Simulation summary

- AlH(CH3)2 adsorbed on Al-terminated γ-TiAl(110) precovered with 3.7 CH3CH(CH3)O per nm², 1.37 nm² cell: optB88-vdW//rev-vdW-DF2 (remark: the same calculation in rev-vdW-DF2 missed its lab check on clean surfaces; an adsorbed state may be short-lived; the search may have missed a lower arrangement of the layer; it binds differently on the clean surface) change in adsorption energy from the clean surface (positive if weaker) -0.08 eV
- AlI$_3$ adsorbed on the Al-terminated (001) face of θ-CuAl$_2$ after chlorine preadsorption to 8.2 atoms per nm², 1.46 nm² cell: RPBE//rev-vdW-DF2 (remark: the same calculation in rev-vdW-DF2 missed its lab check on clean surfaces; the surface itself rearranges; the layer rearranges into a higher form than its reference, and a lower one may exist; an adsorbed state may be short-lived; it binds differently on the clean surface) change in adsorption energy from the clean surface (positive if weaker) 1.65 eV
- SiH$_3$Cl adsorbed on Ni/Si-terminated NiSi(111) precovered with 1.9 Me-amd per nm², 1.54 nm² cell, Me-amd: N,N'-dimethylacetamidinate: r2SCAN+rVV10//rev-vdW-DF2 (remark: the same calculation in rev-vdW-DF2 missed its lab check on clean surfaces; an adsorbed state may be short-lived; the search may have missed a lower arrangement of the layer; the clean surface's cell may differ in width) change in adsorption energy from the clean surface (positive if weaker) -0.08 eV
- SiH$_2$Cl$_2$ adsorbed on F-precovered (16.3 nm⁻²) Si-terminated NbSi$_2$(10-12), 1.53 nm² cell: optB88-vdW//rev-vdW-DF2 (remark: the same calculation in rev-vdW-DF2 missed its lab check on clean surfaces; the surface itself rearranges; the layer rearranges into a lower form than its reference; it may split as it lands; an adsorbed state may be short-lived; may include a further rebuilding of the surface; it binds differently on the clean surface) change in adsorption energy from the clean surface (positive if weaker) 0.26 eV
- Rh(C$_2$H$_4$)$_2$(acac) adsorbate on Rh(211) in the presence of 5.6 pre-adsorbed Al atoms per nm², 1.78 nm² cell, acac: acetylacetonate: RPBE//rev-vdW-DF2 (remark: the same calculation in rev-vdW-DF2 missed its lab check on clean surfaces; it may split as it lands; it binds differently on the clean surface) change in adsorption energy from the clean surface (positive if weaker) -0.61 eV
- H$_2$O adsorbed on the Mo(321) surface precovered with 10.8 × 10^14 F atoms/cm², 1.11 nm² cell: r2SCAN+rVV10//rev-vdW-DF2 (remark: the same calculation in rev-vdW-DF2 missed its lab check on clean surfaces; it binds differently on the clean surface) change in adsorption energy from the clean surface (positive if weaker) 0.39 eV
- Ru(CH2CHCHCH2)(PhEt) adsorbed on Ru(0001) precovered with 1.3 PhEt per nm², 1.59 nm² cell, PhEt: ethylbenzene: optB88-vdW//rev-vdW-DF2 (remark: the same calculation in rev-vdW-DF2 missed its lab check on clean surfaces; an adsorbate's ring lies on the surface, and has nearly left its metal; a bond is so stretched that an adsorbate may be little more than its pieces) change in adsorption energy from the clean surface (positive if weaker) 0.77 eV
- SiH3SiH2SiH2 adsorbed on Si-terminated IrSi(011) (axes b < a < c) precovered with 4.4 PF3 per nm², 1.57 nm² cell: RPBE//rev-vdW-DF2 (remark: the same calculation in rev-vdW-DF2 missed its lab check on clean surfaces; an adsorbate has partly split; an adsorbed state may be short-lived) change in adsorption energy from the clean surface (positive if weaker) 2.21 eV
- Al(CH$_3$)$_2$Cl_ad on the Al$_3$Sc(111) facet terminated by both Al and Sc and already bearing I adatoms at an areal density of 5.2 nm⁻², 1.16 nm² cell: r2SCAN+rVV10//rev-vdW-DF2 (remark: the same calculation in rev-vdW-DF2 missed its lab check on clean surfaces; the layer rearranges into a higher form than its reference, and a lower one may exist; an adsorbed state may be short-lived) change in adsorption energy from the clean surface (positive if weaker) 0.53 eV
- IrCl(CO)$_3$ adsorbed on the Ir(111) surface precovered with 15.5 × 10^14 Zn atoms/cm², 1.03 nm² cell: RPBE//rev-vdW-DF2 (remark: the same calculation in rev-vdW-DF2 missed its lab check on clean surfaces; it may split as it lands; it binds differently on the clean surface) change in adsorption energy from the clean surface (positive if weaker) 1.50 eV
- Ru(acac)3 adsorbed on Al-terminated RuAl(100) precovered with 14.9 Al per nm², 1.61 nm² cell, acac: acetylacetonate: optB88-vdW//rev-vdW-DF2 (remark: the same calculation in rev-vdW-DF2 missed its lab check on clean surfaces; the layer is metastable; it binds differently on the clean surface) change in adsorption energy from the clean surface (positive if weaker) -0.41 eV
- Si$_2$H$_6$ adsorbed on F-precovered (17.7 nm⁻²) Si-terminated Mo$_3$Si(110), 1.35 nm² cell: r2SCAN+rVV10//rev-vdW-DF2 (remark: the same calculation in rev-vdW-DF2 missed its lab check on clean surfaces; the surface itself rearranges; it may split as it lands; an adsorbate has partly split; it binds differently on the clean surface) change in adsorption energy from the clean surface (positive if weaker) 1.59 eV
- WOF4 adsorbed on Si-terminated tetragonal WSi2(112) precovered with 7.2 H per nm², 1.24 nm² cell: RPBE//rev-vdW-DF2 (remark: the same calculation in rev-vdW-DF2 missed its lab check on clean surfaces; it binds differently on the clean surface) change in adsorption energy from the clean surface (positive if weaker) 0.08 eV
- SiHCl$_2$ adsorbate on CoSi$_2$(111) (Si termination) precovered with diisopropylacetamidinate at 1.3 nm⁻², 1.49 nm² cell, iPr-amd: N,N'-diisopropylacetamidinate: optB88-vdW//rev-vdW-DF2 (remark: the same calculation in rev-vdW-DF2 missed its lab check on clean surfaces; the clean surface's cell may differ in width) change in adsorption energy from the clean surface (positive if weaker) -0.10 eV
- SiH$_4$ adsorbed on the Co/Si-terminated (100) surface of CoSi at an acetylacetonate precoverage of 2.6 nm⁻², 1.56 nm² cell, acac: acetylacetonate: RPBE//rev-vdW-DF2 (remark: the same calculation in rev-vdW-DF2 missed its lab check on clean surfaces; it may split as it lands; the clean surface's cell may differ in width) change in adsorption energy from the clean surface (positive if weaker) 0.24 eV
- Pt(CH3)2(CO)2 adsorbed on Si-terminated PtSi(011) (axes b < a < c) precovered with 3.8 CH3 per nm², 1.58 nm² cell: rev-vdW-DF2 (remark: this method missed its lab check on clean surfaces; it may split as it lands) change in adsorption energy from the clean surface (positive if weaker) 0.09 eV